Simulation summary

- cobalt metaborate in C2/c, No. 15: r2SCAN+U (remark: without LO-TO splitting) highest optical phonon frequency at Γ 1124 cm^-1
- CaAg2P4O12 in P4/nbm, No. 125: DFT-r2SCAN (remark: without LO-TO splitting) highest optical phonon frequency at Γ 1249 cm^-1
- CaCoAs2O7 in P21/c, No. 14: r2SCAN+U (remark: without LO-TO splitting) highest optical phonon frequency at Γ 930 cm^-1
- GaAl2P3 in Cc, No. 9: DFT-r2SCAN (remark: without LO-TO splitting) highest optical phonon frequency at Γ 444 cm^-1
- CsGeB3O7 in Pna21, No. 33: DFT-r2SCAN (remark: without LO-TO splitting) highest optical phonon frequency at Γ 1499 cm^-1
- Mg2AuInSe4 in I-42m, No. 121: r2SCAN+rVV10 (remark: has imaginary modes; without LO-TO splitting) highest optical phonon frequency at Γ 287 cm^-1
- ZrAl3-type MgPd3: DFT-r2SCAN (remark: without LO-TO splitting) highest optical phonon frequency at Γ 254 cm^-1
- cobalt hydroxychloride in C2/m, No. 12: r2SCAN+U (remark: without LO-TO splitting) highest optical phonon frequency at Γ 3721 cm^-1
- BaCuCrSe3 in P21/m, No. 11: DFT-r2SCAN (remark: without LO-TO splitting) highest optical phonon frequency at Γ 253 cm^-1
- BaCo2(PO4)2 in P21/c, No. 14: r2SCAN+U (remark: without LO-TO splitting) highest optical phonon frequency at Γ 1111 cm^-1
- SrCaAuSb in F-43m, No. 216: r2SCAN+rVV10 (remark: without LO-TO splitting) highest optical phonon frequency at Γ 154 cm^-1
- cobalt metaphosphate in C2/c, No. 15: r2SCAN+U (remark: without LO-TO splitting) highest optical phonon frequency at Γ 1331 cm^-1
- HgCdTe2 in P3m1, No. 156: r2SCAN+rVV10 (remark: without LO-TO splitting) highest optical phonon frequency at Γ 144 cm^-1
- CaSi(PO4)2 in C2/m, No. 12: DFT-r2SCAN (remark: has imaginary modes; without LO-TO splitting) highest optical phonon frequency at Γ 1236 cm^-1
- Bi2FeInO6 in R3, No. 146: r2SCAN+U (remark: without LO-TO splitting) highest optical phonon frequency at Γ 636 cm^-1
- NaI·2H2O in P-1: r2SCAN+rVV10 (remark: without LO-TO splitting) highest optical phonon frequency at Γ 3636 cm^-1
- Te2Se in R3m: r2SCAN+rVV10 (remark: without LO-TO splitting) highest optical phonon frequency at Γ 203 cm^-1
- Zn2MnO3 in Cc, No. 9: r2SCAN+U (remark: without LO-TO splitting) highest optical phonon frequency at Γ 536 cm^-1
- BaAg2NiF6 in P21/c, No. 14: r2SCAN+U (remark: without LO-TO splitting) highest optical phonon frequency at Γ 445 cm^-1
- Cu8O7 in I-4m2, No. 119: DFT-r2SCAN (remark: without LO-TO splitting) highest optical phonon frequency at Γ 676 cm^-1
- churchite-(Y) (YPO4·2H2O): r2SCAN+rVV10 (remark: without LO-TO splitting) highest optical phonon frequency at Γ 3395 cm^-1
- La3BiS6 in R-3, No. 148: r2SCAN+rVV10 (remark: without LO-TO splitting) highest optical phonon frequency at Γ 310 cm^-1
- VMoF6 in Fm-3m, No. 225: r2SCAN+U (remark: has imaginary modes; without LO-TO splitting) highest optical phonon frequency at Γ 674 cm^-1
- NiTiF6 in R-3: r2SCAN+U (remark: without LO-TO splitting) highest optical phonon frequency at Γ 655 cm^-1
- Ca3AlP3 in Cmce: DFT-r2SCAN (remark: without LO-TO splitting) highest optical phonon frequency at Γ 437 cm^-1
- Ho5Re2O12 in C2/m, No. 12: PBEsol+U (remark: without LO-TO splitting) highest optical phonon frequency at Γ 836 cm^-1
- cesium sulfamate in P21/c, No. 14: DFT-r2SCAN (remark: without LO-TO splitting) highest optical phonon frequency at Γ 3431 cm^-1
- K5Hf2F13 in C2/m, No. 12: DFT-r2SCAN (remark: without LO-TO splitting) highest optical phonon frequency at Γ 556 cm^-1
- MnIn2O4 in Fd-3m, No. 227: r2SCAN+U (remark: without LO-TO splitting) highest optical phonon frequency at Γ 589 cm^-1
- olivine-type CaYGaO4: DFT-r2SCAN (remark: without LO-TO splitting) highest optical phonon frequency at Γ 692 cm^-1
- CaCoF6 in R-3, No. 148: r2SCAN+U (remark: without LO-TO splitting) highest optical phonon frequency at Γ 623 cm^-1
- NiTaO4 in P2/c, No. 13: r2SCAN+U (remark: without LO-TO splitting) highest optical phonon frequency at Γ 785 cm^-1